| crystal | space group | functional | remark | B/G ratio | speed of sound (longitudinal) [km/s] | sound velocity v_T (shear mode) [km/s] | average speed of sound [km/s] | Debye temp. [K] | minimum lattice thermal conductivity κ_min [W/mK] |
|---|---|---|---|---|---|---|---|---|---|
| Ca₂(PO₄)Cl | Pbcm | r²SCAN | - | 1.63 | 6.63 | 3.85 | 4.27 | 521 | 1.3 |
| Cu₅Zn | Cmmm | r²SCAN | metallic, and in good metals electrons carry most of the heat | 2.90 | 4.98 | 2.42 | 2.72 | 356 | 1.1 |
| LiSrPO4 | P61 | r²SCAN | - | 1.75 | 6.09 | 3.47 | 3.86 | 493 | 1.3 |
| Rh₅Ga₃ | Cmmm | r²SCAN | metallic, and in good metals electrons carry most of the heat | 2.92 | 5.40 | 2.62 | 2.94 | 366 | 1.0 |
| D022 vanadium trialuminide | I4/mmm | r²SCAN | metallic, and in good metals electrons carry most of the heat | 1.19 | 8.60 | 5.41 | 5.95 | 728 | 1.8 |
| Ti₂RhPd | P4/mmm | r²SCAN | metallic, and in good metals electrons carry most of the heat | 2.82 | 5.64 | 2.77 | 3.11 | 374 | 1.0 |
| Ta₆MoPt | I4/mmm | r²SCAN | metallic, and in good metals electrons carry most of the heat | 2.50 | 4.61 | 2.36 | 2.64 | 304 | 0.78 |
| AuRhSnSe₃ | Cmcm | r²SCAN | metallic, and in good metals electrons carry most of the heat | 3.65 | 3.54 | 1.59 | 1.79 | 187 | 0.46 |
| Sr₄Pt₃Si | Pmm2 | r²SCAN | metallic, and in good metals electrons carry most of the heat | 2.41 | 3.23 | 1.67 | 1.87 | 184 | 0.40 |
| Mo₂RhPd | P4/mmm | r²SCAN | metallic, and in good metals electrons carry most of the heat | 2.04 | 6.25 | 3.40 | 3.80 | 461 | 1.2 |
| Pd5PtAl6 | Immm | r²SCAN | metallic, and in good metals electrons carry most of the heat | 3.01 | 5.42 | 2.60 | 2.92 | 359 | 1.0 |
| Y₂Nb₃Ge₄ | Pnma | r²SCAN | metallic, and in good metals electrons carry most of the heat | 1.49 | 5.91 | 3.52 | 3.90 | 436 | 1.0 |